Task: estimate the HSE06 result for AgBF₄ (Pnma).
Answer: electronic permittivity 2.17, refractive index 1.47, birefringence 0.003, reflectance below the gap 0.037 and electronic polarisability 4.73 Å³ per formula unit

Task: estimate the r²SCAN result for palmierite-type Ba₃Nb₂O₈ (remark: has imaginary modes).
Answer: electronic permittivity 3.56, refractive index 1.89, birefringence 0.030, reflectance below the gap 0.094, electronic polarisability 24.9 Å³ per formula unit and highest polar longitudinal frequency 873 cm-1